DFT results

* ZnMgSb2O7 (C2, #5): HSE06 hybrid DFT (remark: doubtful: it includes the strain energy of another functional's geometry) alloy formation enthalpy from the C2/m parent compounds Mg2Sb2O7 and Zn2Sb2O7 4.385 meV per atom